Calculated properties

compound  space group  system  functional  remark  result
TaW2Sn  Ama2  -  DFT-HSE06  doubtful: it includes the strain energy of another functional's geometry  mixing enthalpy with respect to Pm-3n W3Sn and Pm-3n Ta3Sn -80.44 meV atom⁻¹
TiNiCuZn  F-43m  -  DFT-HSE06  -  density of states within about 0.4 eV of the Fermi energy 0.565 states/eV per atom
PtCu3  Pm-3m  Sb replacing Cu, 1 in 24  DFT-HSE06  -  density of states within about 0.4 eV of the Fermi energy 0.192 states/eV per atom
Ca2PdCuAl4  Amm2  neutral Ca-site vacancy (next to 10 Al and 3 Pd), 32-atom cell  SOGGA11  -  density of states within about 0.4 eV of the Fermi energy 0.410 states/eV per atom